Q: What does r2SCANh give for Be15InSi16As32 (No. 82)?
A: The magnetic moment is 0.00 μB per atom.

Q: What does DFT (r2SCAN) give for the (001) surface of HfGeO4 (I41/a)?
A: The surface energy is 1.19 J/m².